Ga₂O₃ with an amorphous structure, O atom (neighbours Ga at 1.89 Å (which has 5 O), Ga at 1.90 Å (4 O), Ga at 1.99 Å (5 O), Ga at 2.10 Å (4 O); 3.97 Å from the defect) at an O vacancy holding one H (charge -1; as H on metal; the missing O was bonded to 3 Ga; nearest metals Ga at 1.6 Å, Ga at 1.9 Å, Ga at 2.1 Å, Ga at 3.2 Å and Ga at 3.4 Å)
functional: r²SCAN
remark: such values missed their lab check; a learned potential made the glass; metals trap two of the electrons
quadrupole coupling C_Q of ¹⁷O: 2.84 MHz
field-gradient asymmetry η: 0.40

wurtzite GaN in P63mc, interstitial F next to interstitial H, net spin 1 μB at charge +1 and 0 μB at charge 0, in a metastable form at charge 0
functional: HSE06
remark: the same atoms are lower as another defect; such values missed their lab check
effective phonon energy (charge +1, along the +1/0 configuration coordinate): 37 meV
relaxation energy (charge 0, from the geometry of charge +1): 2.14 eV
Huang Rhys factor (charge 0, from the geometry of charge +1): 43
effective phonon energy (charge 0, along the +1/0 configuration coordinate): 49 meV
emission width at 0 K (electron capture at charge +1): 0.38 eV

five-coordinate site of GaF₃(011̄2), ligand transfer F* + Ga(NMe2)3 → NMe2* + GaF(NMe2)2, which hands NMe2 to a top Ga atom (originally bonded to 5 F), lateral cell area of 2.01 nm²
functional: HSE06-D3(BJ)//r2SCAN+rVV10
remark: r2SCAN+rVV10 missed its lab check on barriers; a higher saddle may lie on the way; a lower path may exist; the saddle may be that of another motion
activation barrier (from the adsorbed state): 1.29 eV
transition-state energy (relative to the separated reactants): -1.86 eV
reverse barrier (from the adsorbed products): 0.65 eV

TiSi2 in Cmcm, free-standing 0.78 nm diameter [100] nanowire, 12 atoms per repeat, as Ti4Si8
functional: PBEsol on rescaled r2SCAN geometries
remark: not checked against measurements
excess energy over the bulk crystal (0 K): 1.025 eV/atom
excess energy per nominal surface area (0 K): 2.30 J/m²

Ge₄SeS₃ in No. 2, K_Ge, an ordered alloy, on the 2i site with 3 S neighbours at a mean 2.44 Å, with chemical potentials relative to the elements of 0 eV for K and 0 eV for Ge
functional: r2SCAN+rVV10 with HSE06 band edges
remark: not checked against measurements
formation energy with Fermi level at valence band top (charge -1): -1.25 eV
formation energy with Fermi level in mid gap: -2.06 eV

α-Al₂O₃, Be_Al, total spin moment of 2 μB in the +1 charge state and 1 μB in the 0 charge state
functional: DD-r2SCAN
remark: such values missed their lab check
relaxation energy (charge +1, from the geometry of charge 0): 1.52 eV
Huang Rhys factor (charge +1, from the geometry of charge 0): 22
effective phonon energy (charge +1, along the +1/0 configuration coordinate): 62 meV
relaxation energy (charge 0, from the geometry of charge +1): 1.61 eV
Huang Rhys factor (charge 0, from the geometry of charge +1): 22
effective phonon energy (charge 0, along the +1/0 configuration coordinate): 66 meV

Pca2_1 HfO₂ (111) slab in vacuum (6 cation layers), polar axis c, with 1 × (OH⁻ added on the positive face and H⁺ added on the negative face), doped with 1 Si for Hf per 45 Å² cell, dopants in the outermost cation layer at the polarization's positive face
functional: PBEsol on r2SCAN+rVV10 geometries
remark: not checked against measurements
solution energy (taking up α-cristobalite and giving off monoclinic HfO2): 0.793 eV per Si

GaAs in No. 216, ordered alloy with B on 1 of 8 Ga sites, cell formula Ga₇BAs₈, SG F4̄3m, charge 0, tensile axis [111], other σ_ij = 0
functional: r²SCAN
remark: the structure may change to another form before the highest stress
true tensile stress (at 22.5% tensile strain): 10.3 GPa

a-Ga-Zn-O (cation ratio Ga:Zn = 1:1), Ga atom (bonded to 4 O at 1.81 to 1.90 Å) (the 3rd highest in coupling of 3 such), pristine, quenched model 3
functional: r²SCAN
remark: such values missed their lab check; a learned potential made the glass
quadrupole coupling C_Q of ⁷¹Ga: 15.2 MHz
field-gradient asymmetry η: 0.41

aqueous cleavage of the Si-O bond of Si-OH at a corner of the cage Si4O6, whose other corners bear H (a cluster model of SiO2) by water (helped by H3PO4), explicit solvation by 3 further H2O, 1 mol dm⁻³ etchant, by an associative mechanism
functional: PBE0-D3(BJ)/SMD//B3LYP-D4
remark: this method missed its lab check; a structure keeps a stray imaginary mode
Gibbs energy barrier at 25 °C (largest rise from the reactants or any minimum reached first): 52.4 kJ/mol
log10 of the Eyring rate per bond in s⁻¹ (25 °C, 1 mol/L of etchant): 3.6

Be_Ru substitutional defect in amorphous Ru₈₀P₂₀, averaged over the different sites
functional: r²SCAN
remark: this method missed its lab check; a learned potential made the glass; some hops end in hardly any well; sites were chosen for an easy hop of the host's atom
activation energy of the vacancy hop relative to Ru's own (barrier difference less binding): -0.54 eV

amorphous-phase Nb₂O₅, one Kr atom, at one cell's bottleneck, in a ring of 6 Nb and 6 O atoms, centred 2.06 Å from the nearest atom of the undisturbed glass, closest contact Kr to O 2.77 Å
functional: r2SCAN+rVV10
remark: a learned potential made the glass; bonds of the glass change
length of the hop over the barrier: 6.8 Å
largest net move of an atom of the glass in the hop over the barrier: 0.6 Å
barrier of that single hop from its shallower side (at coarser settings): 1.33 eV
barrier of that single hop from its deeper side (at coarser settings): 1.65 eV

WSe₂ in No. 194, 2H phase, stretched in the [101̄0] direction, transverse and shear stresses relaxed
functional: r2SCAN+rVV10
lowest phonon frequency (over a small supercell's wavevectors without the translations, negative if imaginary, at 25% tensile strain): 0.37 THz

MgZn₃Se₄ in No. 215, Ge_Se, atomically ordered alloy
functional: r2SCAN with HSE06 band edges
remark: such peaks were too low in GaN
emission peak if radiative (hole capture at charge -1): 1.11 eV

monoclinic ZrO2 in P21/c, Hf on Zr's site next to Ti on Zr's site, charge -1, spin 1/2, about C1 symmetry, nucleus: Hf with 7 O at 2.07 to 2.26 Å, part of the defect, 3.43 Å from the atom with the most spin
functional: HSE06
remark: hardly checked against measurements for such a metal; the isotropic part lacks core polarization
isotropic ¹⁷⁷Hf hyperfine coupling a: -0.34 MHz
axial ¹⁷⁷Hf hyperfine coupling b (A∥ = a + 2b): 0.06 MHz

hexagonal La2O3 in P-3m1, Hf on La's site next to interstitial O, charge +2, spin 1/2, about C1 symmetry
functional: r2SCAN on HSE06 geometries
net spin on all the Hf atoms: -0.01 electrons
net spin on all the La atoms: -0.01 electrons
net spin on all the O atoms: 1.02 electrons